Computed values

Calculations on tetragonal Ru$_4$MnGe$_3$ in I4/mmm with DFT (r2SCAN) yield an atomic volume of 13.5 Å^3/atom.
Calculations on Cs2KTiBr6 in Immm with r2SCAN+U+rVV10 yield a valence-band effective DOS at room temperature of 1.1e+20 cm⁻³, a separation of the two highest valence bands in the VBM spin channel of 1.04 eV and a depth of the opposite-spin valence-band top below the VBM of 1.06 eV.
With DFT (r2SCAN), we obtain for orthorhombic AgPt$_3$ in Cmmm a ρ × λ (worst axis) of 7.69 ×10⁻¹⁶ Ω m².
With DFT (r2SCAN), we obtain for Co3Ni2 in R-3m a mean Bader effective charge Q$_B$ of Co of 0.06 e and a mean Bader effective charge Q$_B$ of Ni of -0.09 e.
Calculations on rhombohedral InMg$_3$La$_4$ in R$\bar{3}$m with DFT (r2SCAN) yield an unscreened free-electron (Drude) plasma energy of 2.45 eV, a lowest of the three principal unscreened plasma energies of 2.19 eV, an energy of the lowest plasmon mode of 10.53 eV, a negative of the ratio of the real to the imaginary part of the permittivity at 633 nm of 0.21, a fraction of incident sunlight absorbed by an opaque specimen of 41 % and a fraction of daylight transmitted by a 10-nm-thick film of 23 %.
With DFT (r2SCAN), we obtain for tetragonal Pd$_4$TiHf$_2$Sb$_4$ in I$\bar{4}$2m a shear modulus μ of 45.1 GPa, an E of 120 GPa, a transverse contraction ratio of 0.33, a mass density of 8.99 g/cm³, a bulk modulus of 116 GPa and an elastic anisotropy (universal index) of 0.25.
With hybrid DFT (HSE06), we obtain for scheelite-type ZnSrF$_4$ a calculated direct gap E$_g$^dir of 7.61 eV and a bandgap calculated with spin–orbit coupling (SOC) of 7.60 eV.
With DFT (r2SCAN), we obtain for orthorhombic CuNa$_2$F$_5$ in Imm2 a Cu–F nearest-neighbor distance of 1.85 Å and a Na–F nearest-neighbor distance of 2.24 Å.
With DFT (r2SCAN), we obtain for cubic Au$_6$MgBa$_{12}$ in Im$\bar{3}$ a shortest Au–Au distance of 2.95 Å, a Ba–Au nearest-neighbor distance of 3.22 Å and a Ba–Mg nearest-neighbor distance of 4.24 Å.
Calculations on TiNiRhSn in I-4m2 with DFT (r2SCAN) yield an interband ε$_2$ at 0.5 eV of 23, an interband ε$_2$ at 0.75 eV of 28, an interband ε$_2$ at 1 eV of 30, an interband ε$_2$ at 1.25 eV of 28, an interband ε$_2$ at 1.5 eV of 31 and an interband ε$_2$ at 2 eV of 22.
Calculations on tetragonal AuFr$_2$Cl$_5$ in I4mm with r2SCAN + spin-orbit coupling yield a r²SCAN bandgap including SOC of 1.03 eV.
Calculations on KNa2GdI6 in C2 with r2SCAN+rVV10 yield a Gd–I nearest-neighbor distance of 3.05 Å, a Na–I nearest-neighbor distance of 3.16 Å and a K–I nearest-neighbor distance of 3.43 Å.
Calculations on trigonal Sn$_2$Cs$_2$Ge$_2$O$_7$ in P$\bar{3}$m1 with DFT (r2SCAN) yield a V$_{zz}$(Cs) of 3.32 ×10²¹ V/m², an asymmetry parameter of the electric field gradient at Cs of 0.00, an unsigned quadrupole coupling constant (QCC) of Cs of 0.276 MHz, a highest NQR transition frequency for Cs of 0.059 MHz, a V$_{zz}$(Sn) of -23.0 ×10²¹ V/m² and an asymmetry parameter of the electric field gradient at Sn of 0.00.
Calculations on orthorhombic Ga$_3$SrBa in Cmcm with DFT (r2SCAN) yield an unsigned quadrupole coupling constant (QCC) of Sr of 6.09 MHz and a highest NQR transition frequency for Sr of 0.974 MHz.
Calculations on tetragonal Fe$_4$Ti$_4$Si$_7$ in I4/mmm with DFT (r2SCAN) yield a largest spin magnetic moment in an atom-centered sphere of 1.56 μ_B and an energy of the lowest competing magnetic order relative to the lowest altermagnetic order of -16 meV per magnetic atom.
Calculations on orthorhombic In4PtRhSc2 in Amm2 with DFT (r2SCAN) yield an orbital-resolved DOS at E$_F$ for Sc 3d (eV⁻¹ per Sc atom) of 0.87, an orbital-resolved DOS at E$_F$ for Rh 4d (eV⁻¹ per Rh atom) of 0.36, an orbital-resolved DOS at E$_F$ for Pt 5d (eV⁻¹ per Pt atom) of 0.18, an orbital-resolved DOS at E$_F$ for In 5s (eV⁻¹ per In atom) of 0.037 and an orbital-resolved DOS at E$_F$ for In 5p (eV⁻¹ per In atom) of 0.36.
Calculations on TiV3Ru4 in Pmmm with DFT (r2SCAN) yield a volume-normalized absorption cross section of a small nanosphere in water (400–700 nm) of 6.8 μm²/μm³ and a volume-normalized absorption cross section of a small nanosphere in water (700–1350 nm) of 4.1 μm²/μm³.
With DFT (r2SCAN), we obtain for monoclinic Ga$_2$CoY$_8$ in C2/m (remark: metallic, and in good metals electrons carry most of the heat) a B/G of 2.18, a longitudinal speed of sound of 3.99 km s⁻¹, a transverse sound velocity of 2.13 km s⁻¹, an average sound velocity of 2.38 km s⁻¹, a θ$_{Debye}$ of 237 K and a theoretical minimum κ$_L$ of 0.51 W/(m·K).
Calculations on rhombohedral Gd$_4$Ba$_3$O$_9$ in R32 with DFT (r2SCAN) yield a pressure coefficient of the band gap dE_g/dP of 10.4 meV/GPa, a calculated band gap volume deformation potential of -1.11 eV, a calculated dE_g^dir/d ln V of -1.11 eV, a logarithmic volume derivative of the magnetic moment of 0.02 and a bulk modulus of 106 GPa.
With DFT (r2SCAN), we obtain for CaNi6Sb4 in P-6m2 a real part of the relative permittivity at 633 nm of 0.44 and an absorptive part ε$_2$ of the complex permittivity for 633 nm light of 13.
With DFT (r2SCAN), we obtain for tetragonal CuZrGeSb in P4/nmm a formation energy from the elements of -0.46 eV atom⁻¹.
With DFT (r2SCAN), we obtain for tetragonal Re$_3$Dy$_2$Si$_5$ in P4/mnc an orbital-resolved DOS at E$_F$ for Dy 5d (eV⁻¹ per Dy atom) of 0.36, an orbital-resolved DOS at E$_F$ for Re 5d (eV⁻¹ per Re atom) of 0.64 and an orbital-resolved DOS at E$_F$ for Si 3p (eV⁻¹ per Si atom) of 0.13.
With r2SCAN+rVV10, we obtain for monoclinic Be$_2$CsCl$_5$ in C2 an unsigned quadrupole coupling constant (QCC) of Be of 0.357 MHz and a highest NQR transition frequency for Be of 0.181 MHz.
With DFT (r2SCAN), we obtain for monoclinic VSrOSe$_2$ in C2/m a mean Bader effective charge Q$_B$ of Sr of 1.57 e, a mean Bader effective charge Q$_B$ of V of 1.64 e, a mean Bader effective charge Q$_B$ of O of -1.26 e and a mean Bader effective charge Q$_B$ of Se of -0.98 e.
Calculations on K6Co3Br14 in P3 with r2SCAN+U+rVV10 yield a formation energy from the elements of -1.25 eV atom⁻¹.
Calculations on In2Ge3Br8 in C2/m with r2SCAN+rVV10 yield a calculated E$_{gap}$ of 1.99 eV.
With hybrid DFT (HSE06), we obtain for CdReF6 in R-3 a calculated E$_{gap}$ of 3.98 eV.
Calculations on AcMgPuO6 in P312 with DFT (r2SCAN) yield a m$_e$* in the ab plane of 17 m0 and a c-axis electron effective mass of 7.4 m0.
Calculations on orthorhombic SnAl$_2$O$_4$F$_2$ in Pnma with DFT (r2SCAN) yield a CBM effective mass of 0.45 m0.
Calculations on monoclinic Rh$_3$CrAs$_4$ in Pm with DFT (r2SCAN) yield an atomic volume of 15.6 Å^3/atom.
Calculations on rhombohedral NdTl$_2$KBr$_6$ in R3 with hybrid DFT (HSE06) (remark: 4f levels left out) yield a calculated direct gap E$_g$^dir of 4.86 eV.
Calculations on Cs2UTeI5 in I4mm with r2SCAN+U yield a U–Te nearest-neighbor distance of 2.83 Å, a U–I nearest-neighbor distance of 3.00 Å and a Cs–I nearest-neighbor distance of 4.21 Å.